1. WNi2 (space group Immm): WC density of states within about 0.2 eV of the Fermi energy 0.605 states/eV per atom, average Fermi velocity 4.137 10⁵ m/s
2. Mg3SnSe4 (space group P4/mmm), on the lattice of Mg3SnS4: TASK density of states within about 0.2 eV of the Fermi energy 0.007 states/eV per atom